Compound  Case  Method  Remark  Result
Ga-Zn-O in the amorphous phase (Ga:Zn at. ratio 2:1)  Ga atom (bonded to 6 O; to 5 O without the defect; 3.68 Å from the defect) at an O vacancy (charge +2; the missing O was bonded to 2 Ga and 1 Zn; nearest metals Zn at 1.7 Å, Ga at 2.2 Å, Ga at 2.6 Å, Ga at 3.1 Å and Zn at 3.1 Å)  HSE06 on r²SCAN geometries  such values missed their lab check; a learned potential made the glass; includes a lasting rearrangement of the glass  ⁷¹Ga quadrupolar coupling constant C_Q 26.7 MHz
In-Ga-O in the amorphous phase (In:Ga at. ratio 1:5)  Ga atom (bonded to 4 O; 2.65 Å from the defect) at interstitial H (charge -1; as a hydroxyl; nearest metals Ga at 2.3 Å, Ga at 2.7 Å, Ga at 2.7 Å, Ga at 2.7 Å and In at 2.8 Å)  LAK on r²SCAN geometries  such values missed their lab check; a learned potential made the glass; metals trap two of the electrons, and in HSE06 such forms are almost never as stable as charge +1; includes a lasting rearrangement of the glass; the sign means little, as η is near 1  ⁷¹Ga quadrupolar coupling constant C_Q -10.2 MHz
Ga-Zn-O in the amorphous phase (Ga:Zn at. ratio 5:1)  Ga atom (neighbours O at 1.81, 1.82, 1.83 and 1.89 Å; nearest metal Ga at 3.14 Å; 2.42 Å from the defect) at interstitial H (charge +1; as a hydroxyl; nearest metals Ga at 2.4 Å, Ga at 2.4 Å, Ga at 2.8 Å, Ga at 3.0 Å and Ga at 3.1 Å)  r2SCAN  such values missed their lab check; a learned potential made the glass  ⁷¹Ga quadrupolar coupling constant C_Q 14.8 MHz; EFG asymmetry parameter η 0.71
non-crystalline Ga2O3  Ga atom (bonded to 4 O; 3.53 Å from the defect) at an O vacancy with one H 2.3 Å away (charge -1; as H on metal; the missing O was bonded to 3 Ga; the metals nearest to the vacant site are Ga at 1.0 Å, Ga at 1.7 Å, Ga at 3.0 Å, Ga at 3.5 Å and Ga at 3.6 Å)  r2SCAN  such values missed their lab check; a learned potential made the glass; metals trap two of the electrons; includes a lasting rearrangement of the glass  ⁷¹Ga quadrupolar coupling constant C_Q 11.5 MHz; EFG asymmetry parameter η 0.41
amorphous 1:2:1 indium-gallium-zinc oxide  Ga atom (bonded to 4 O at 1.82 to 1.89 Å) (the 2nd highest in coupling of 3 such), undefected host, quenched structure no. 6  r²SCAN with semicore states  such values missed their lab check; a learned potential made the glass  ⁷¹Ga quadrupolar coupling constant C_Q 14.8 MHz
amorphous 2:3:1 indium-gallium-zinc oxide  Ga atom (bonded to 4 O; 2.68 Å from the defect) at interstitial H (charge -1; as a hydroxyl; nearest metals Zn at 2.3 Å, Zn at 2.4 Å, In at 2.6 Å, Ga at 2.6 Å and Ga at 2.7 Å)  LAK on r²SCAN geometries  such values missed their lab check; a learned potential made the glass; metals trap two of the electrons, and in HSE06 such forms are almost never as stable as charge +1; includes a lasting rearrangement of the glass  ⁷¹Ga quadrupolar coupling constant C_Q 8.5 MHz
amorphous 1:4:1 indium-gallium-zinc oxide  Ga atom (neighbours O at 1.82, 1.86, 1.89 and 1.94 Å; nearest metal In at 3.01 Å; 1.73 Å from the defect) at an O vacancy (charge +2; the missing O was bonded to 3 Ga; nearest metals Ga at 1.7 Å, Ga at 2.3 Å, Ga at 2.3 Å, Ga at 3.4 Å and Ga at 3.6 Å)  LAK on r²SCAN geometries  such values missed their lab check; a learned potential made the glass  ⁷¹Ga quadrupolar coupling constant C_Q 24.4 MHz; EFG asymmetry parameter η 0.70
amorphous In-Ga oxide (In:Ga = 1:2)  Ga atom (bonded to 4 O; 3.90 Å from the defect) at interstitial H (charge +1; as a hydroxyl; nearest metals Ga at 2.4 Å, In at 2.8 Å, Ga at 2.8 Å, In at 3.0 Å and Ga at 3.1 Å)  LAK on r²SCAN geometries  such values missed their lab check; a learned potential made the glass  ⁷¹Ga quadrupolar coupling constant C_Q 17.7 MHz